DFT results

Al1 Mn8 Nb2 Ta1 [P3m1] by DFT-r2SCAN → formation enthalpy -0.09 eV atom⁻¹